Simulation summary

crystal	case	theory	saddle-point distance R(Si···N) of the bond formed in the reaction [Å]	saddle-point distance R(H···O) of the bond formed in the reaction [Å]	H···H distance at the TS (bond formation) [Å]	saddle-point distance R(N···H) of the bond broken in the reaction [Å]	saddle-point distance R(O···H) of the bond broken in the reaction [Å]	saddle-point distance R(Si···H) of the bond broken in the reaction [Å]
hydroxylated α-cristobalite SiO2(101) (single silanols, 4.9 OH/nm²)	reaction O-SiH2(NEt2)* + NH3 → O-SiH(NH2)(NEt2)* + H2 (co-reactant's ligand exchange; following O-H* + SiH2(NEt2)2 → O-SiH2(NEt2)* + HNEt2; the grafted Si is bonded to one O of the surface), calculated in a cell of 1.63 square nanometers	r²SCAN+rVV10	1.88	1.72	1.02	1.05	1.19	1.96